monoclinic Zr2TiN2 (C2/m), neutral vacancy on the N sublattice (next to 2 Ti and 4 Zr), 30-atom supercell, elemental reference states; MACE-MPA-0 (machine-learned potential); defect formation energy: 3.85 eV
cubic HfPtNi4 (F-43m); LDA; electronic density of states near the Fermi level (within about 0.4 eV): 1.154 states/eV per atom